2×1-reconstructed Si(001) with rebonded SB steps, otherwise H-terminated, reaction Sb(CH3)3(g) → Sb(CH3)2* + CH3* (dissociative adsorption) at two neighbouring rebonded atoms at a step's foot (bare Si and bare Si), cell cross-section 4.73 nm² parallel to the surface by transition-state theory on RPBE//r2SCAN+rVV10 (remark: r2SCAN+rVV10 missed its lab check on barriers) → log10 of the gas-surface reaction rate in s⁻¹ per free site at a reactant gas pressure of 1 Torr and 400 °C -4.1, log10 of the gas-surface reaction rate in s⁻¹ per free site at a reactant gas pressure of 1 Torr and 600 °C -2.9, log10 of the gas-surface reaction rate in s⁻¹ per free site at a reactant gas pressure of 1 Torr and 800 °C -2.1, log10 of the gas-surface reaction rate in s⁻¹ per free site at a reactant gas pressure of 1 Torr and 1000 °C -1.6, base-10 logarithm of the rate constant (s⁻¹) at 400 °C, with the adsorbed state as the initial state 2.6, base-10 logarithm of the rate constant (s⁻¹) at 600 °C, with the adsorbed state as the initial state 4.9
OH-covered SiO<sub>2</sub> (0001) surface (α-quartz model) with 9.7 silanediol-type hydroxyls per nm², counted as OH, etch step (*O)2Si(OH)2 + HF(g) → (*O)2SiF(OH) + H2O(g) (HF replacing OH), simulation cell with a 1.44 nm² cross-section parallel to the surface by transition-state theory on rev-vdW-DF2//r2SCAN+rVV10 (remark: r2SCAN+rVV10 missed its lab check on barriers) → log10 of the rate of passing over the activation barrier in s⁻¹ per available site, gas reactant at 1 Torr, 25 °C -5.9, log10 of the rate of passing over the activation barrier in s⁻¹ per available site, gas reactant at 1 Torr, 250 °C -2.5, log10 of the rate of passing over the activation barrier in s⁻¹ per available site, gas reactant at 1 Torr, 600 °C -0.6, base-10 logarithm of the forward rate constant in s⁻¹ at 25 °C, with the adsorbed state as the initial state -4.3, base-10 logarithm of the forward rate constant in s⁻¹ at 250 °C, with the adsorbed state as the initial state 2.8, base-10 logarithm of the forward rate constant in s⁻¹ at 600 °C, with the adsorbed state as the initial state 6.5